Simulation summary

crystal & space group & theory & remark & result \\
\hline
HP3-SiS2 & - & DFT (r2SCAN) & - & elastic constant C44 36.68 GPa; Poisson's ratio (Hill average) 0.207; longitudinal speed of sound in a polycrystal 5.108 km/s; transverse speed of sound in a polycrystal 3.106 km/s; elastic Debye temperature 363.0 K \\
NbCo4Ag & F-43m & DFT (PBEsol) & - & elastic constant C44 104.4 GPa; largest spin moment on one atom 0.898 μB; Poisson's ratio (Hill average) 0.304; longitudinal speed of sound in a polycrystal 5.870 km/s; transverse speed of sound in a polycrystal 3.117 km/s; elastic Debye temperature 450.6 K \\
AgTl2GaF6 & P-3m1 & PET-MAD-S 1.6 (machine-learned potential) & - & elastic constant C44 1.93 GPa; Poisson's ratio (Hill average) 0.324 \\
GeSi3C3Sn & R3m & PET-OMAD-S (machine-learned potential) & - & elastic constant C44 78.23 GPa; Poisson's ratio (Hill average) 0.261; Vickers hardness (empirical estimate) 11.88 GPa; longitudinal speed of sound in a polycrystal 7.240 km/s; transverse speed of sound in a polycrystal 4.116 km/s; elastic Debye temperature 566.1 K \\
Li2Hg2PSb & R3m & SevenNet-0 (machine-learned potential) & doubtful: it relaxed to a cell whose proportions differ from the given one's by over 8% & elastic constant C44 10.89 GPa; Poisson's ratio (Hill average) 0.374; longitudinal speed of sound in a polycrystal 2.745 km/s; transverse speed of sound in a polycrystal 1.233 km/s; elastic Debye temperature 146.0 K \\
Sc2CuGa & P4/mmm & PET-OMAD-S (machine-learned potential) & - & elastic constant C44 66.49 GPa; Poisson's ratio (Hill average) 0.288; longitudinal speed of sound in a polycrystal 5.141 km/s; transverse speed of sound in a polycrystal 2.803 km/s; elastic Debye temperature 358.8 K \\
Zn2SnGeSb4 & I-4 & SevenNet-l3i5 (machine-learned potential) & - & elastic constant C44 13.61 GPa; Poisson's ratio (Hill average) 0.362; longitudinal speed of sound in a polycrystal 3.123 km/s; transverse speed of sound in a polycrystal 1.452 km/s; elastic Debye temperature 154.6 K \\
YRhAl5 & P4/mmm & MACE-MPA-0 (machine-learned potential) & - & elastic constant C44 84.00 GPa; Poisson's ratio (Hill average) 0.205; longitudinal speed of sound in a polycrystal 6.905 km/s; transverse speed of sound in a polycrystal 4.207 km/s; elastic Debye temperature 526.8 K \\
Rb2AuCuTe2 & P-6m2 & MACE-MPA-0 (machine-learned potential) & - & elastic constant C44 10.18 GPa; Poisson's ratio (Hill average) 0.258; longitudinal speed of sound in a polycrystal 2.930 km/s; transverse speed of sound in a polycrystal 1.673 km/s; elastic Debye temperature 170.8 K \\
MoPtAl2 & P4/mmm & hybrid DFT (HSE06) & doubtful: differences from other cells or methods may come from unequal k-meshes, smearings or other settings & elastic constant C44 80.65 GPa \\
Hg2PtCu3 & P-3m1 & PET-OMat-S (machine-learned potential) & - & elastic constant C44 19.08 GPa; Poisson's ratio (Hill average) 0.433; longitudinal speed of sound in a polycrystal 3.232 km/s; transverse speed of sound in a polycrystal 1.113 km/s; elastic Debye temperature 150.9 K \\
MgNdPtGe2 & I-4m2 & PET-OMat-S (machine-learned potential) & - & elastic constant C44 53.17 GPa; Poisson's ratio (Hill average) 0.276; longitudinal speed of sound in a polycrystal 4.287 km/s; transverse speed of sound in a polycrystal 2.383 km/s; elastic Debye temperature 292.2 K \\